Simulation summary

formula, space group, system, theory, remark, substitutional energy [eV]
ScCo3B2, P6/mmm, "Mg substituting for Sc, 1 in 6", PET-MAD-S 1.6 (machine-learned potential), -, 1.62
TiSi2C3, "Imm2, No. 44", "gallium on the silicon site, 1 in 10", MS0, doubtful: the cell isn't fully relaxed, 2.53
Ti3In, Pm-3n, "Mg substituting for In, 1 in 8", r2SCAN, -, 1.69
In2PSb, P-1, "Te substituting for P (6-fold site), 1 in 9", AM05, doubtful: it includes the strain energy of another functional's geometry, -0.37
tellurobismuthite (bismuth telluride), -, "ruthenium on the bismuth site, 1 in 14", r2SCAN+rVV10, doubtful, 1.31
AlB2-type HfB2, P6/mmm, "Cd substituting for Hf, 1 in 8", PBEsol, -, 6.05
Tl3SCl, "C2/m, No. 12", "calcium on the thallium site (next to 3 S), 1 in 18", r2SCAN+rVV10+SOC, -, -2.28
WRh3, "P63/mmc, No. 194", "iridium on the rhodium site, 1 in 18", r2SCAN-L, doubtful: it includes the strain energy of another functional's geometry, -0.16